With PET-OMAD-S (machine-learned potential), we obtain for HfTaSSe<sub>3</sub> in Pm (remark: doubtful: it includes the strain energy of another functional's geometry) a formation enthalpy of -1.12 eV/atom.
With PBEsol, we obtain for HfMnPd<sub>6</sub> in P4/mmm an electronic DOS in a window of about ±0.4 eV centered on the Fermi energy of 0.705 states/eV per atom, a spin polarization near E<sub>F</sub> of 15.12 % and a largest atomic spin magnetic moment of 3.936 μ_B.
Calculations on Zn substituting for Ga (site 4 of 6) in Ga6N3P2As in Pm (1 in 12) with LDA (remark: doubtful: it includes the strain energy of another functional's geometry) yield a substitutional energy of 0.42 eV.
Calculations on Ru substituting for Sr (17-fold site) in beta-Sr2SiO4 in P21/c (1 in 8) with r2SCAN yield a net μ<sub>spin</sub> per cell of 4 μ_B and a largest atomic spin magnetic moment of 2.864 μ_B.
With evGW@r²SCAN, we obtain for AlInV<sub>2</sub>O<sub>8</sub> in C2/m a calculated energy gap of 6.48 eV.
With HSE06, we obtain for Ga<sub>4</sub>AlAsSb<sub>4</sub> in Cm a calculated energy gap of 0.86 eV.
Calculations on a neutral vacant oxygen site (site 4 of 8) in Mg<sub>5</sub>Zn<sub>3</sub>O<sub>8</sub> in Pm (32 atoms/cell) with r2SCAN yield a mean outward NN displacement Δr around the defect of -0.031 Å and a largest displacement of a host atom of 0.257 Å.
Calculations on Be<sub>2</sub>Ge<sub>2</sub>PSbAs<sub>2</sub> in P1 with HSE06 yield a calculated energy gap of 0.44 eV.
Calculations on a neutral As vacancy (site 3 of 4) in Zr7As4 in P-1 (44-atom cell, Zr-rich) with r2SCAN yield an E<sub>f</sub> of 1.52 eV.
Calculations on a neutral Ga vacancy (5-fold site) in LaRhGa6 in P4/mmm (32-atom cell) with r2SCAN yield an electronic DOS in a window of about ±0.4 eV centered on the Fermi energy of 0.354 states/eV per atom.
Calculations on an iron substitutional on scandium (site 3 of 3) in B-type Sc<sub>2</sub>O<sub>3</sub> in C2/m (1/12 substitution) with PBEsol+DMFT yield a largest paramagnetic-state d-shell local moment at long times of 4.693 μ_B and a largest instantaneous d-shell magnetic moment of 4.722 μ_B.
Calculations on Ti<sub>3</sub>Cu<sub>2</sub>O (001) in P4<sub>1</sub>32 (10.0 Å thin film) with r²SCAN+rVV10 yield an electronic DOS in a window of about ±0.2 eV centered on the Fermi energy of 0.920 states/eV per atom.
With r2SCAN, we obtain for neutral antisite vanadium on the tungsten sublattice in VWCr<sub>2</sub> in P4/mmm (32-site supercell, all Δμ = 0 relative to the elemental phases) an E<sub>f</sub> of -0.14 eV.
Calculations on a silver substitutional on titanium in anatase TiO<sub>2</sub> in I4<sub>1</sub>/amd (1/10 substitution) with r2SCAN yield a net μ<sub>spin</sub> per cell of 1 μ_B and a largest atomic spin magnetic moment of 0.352 μ_B.
Calculations on neutral antisite palladium on the silver sublattice in ZrPd<sub>5</sub>Ag<sub>2</sub> in I4/mmm (32 atoms/cell) with r2SCAN yield a mean outward NN displacement Δr around the defect of -0.017 Å and a largest displacement of a host atom of 0.022 Å.
Calculations on a sheet of Hf3S4SeTe in Cm (1 layer) with r²SCAN+D3(BJ) yield a valence band maximum below the vacuum level of 5.34 eV.
Calculations on a neutral vacant potassium site (site 2 of 2) in K<sub>4</sub>RuN<sub>6</sub>O<sub>12</sub> in R-3 (46 atoms/cell) with PBEsol (remark: doubtful: the run may have ended in a false, metastable or unconverged electronic or spin state) yield a largest atomic spin magnetic moment of 0.324 μ_B.
Calculations on Ni<sub>2</sub>In<sub>3</sub>Sn in Pn-3m with PBEsol (remark: doubtful) yield an electronic DOS in a window of about ±0.4 eV centered on the Fermi energy of 0.476 states/eV per atom and an excess enthalpy over a mechanical mixture of Fm-3m NiSn<sub>2</sub> and Fm-3m NiIn<sub>2</sub> of -11.88 meV atom⁻¹.
Calculations on the neutral lithium interstitial in MgSn<sub>2</sub>HgTe<sub>4</sub> in P2/m (32-site supercell, all Δμ = 0 relative to the elemental phases) with vdW-DF3-opt1 (remark: doubtful: it includes the strain energy of another functional's geometry) yield an E<sub>f</sub> of -0.93 eV.
With PBEsol+DMFT, we obtain for a (010) slab of LiFePb<sub>2</sub>O<sub>6</sub> (about 8 Å thick, orientation given in the ordered crystal's axes, with zirconium in place of the outermost lead) a largest paramagnetic-state d-shell local moment at long times of 3.695 μ_B and a largest instantaneous d-shell magnetic moment of 3.849 μ_B.
Calculations on an iodine substitutional on tellurium in Cu<sub>3</sub>NbS<sub>2</sub>Te<sub>2</sub> in Cmm2 (1/8 substitution) with MACE-MPA-0 (machine-learned potential) yield a substitutional energy of 0.12 eV.
With BLYP, we obtain for P substituting for C (next to 5 Nb) in TiNbCN in P-6m2 (16.7% P) an electronic DOS in a window of about ±0.4 eV centered on the Fermi energy of 0.487 states/eV per atom.
Calculations on Te substituting for In (site 2 of 2) in InSb-IV in Cmcm (1 in 12) with GAM yield an electronic DOS in a window of about ±0.4 eV centered on the Fermi energy of 0.429 states/eV per atom.
With PBEsol, we obtain for La substituting for U in UAsSb in P4/nmm (1 in 8) an electronic DOS in a window of about ±0.4 eV centered on the Fermi energy of 1.732 states/eV per atom, a spin polarization near E<sub>F</sub> of 10.92 %, a net μ<sub>spin</sub> per cell of 2.006 μ_B and a largest atomic spin magnetic moment of 1.629 μ_B.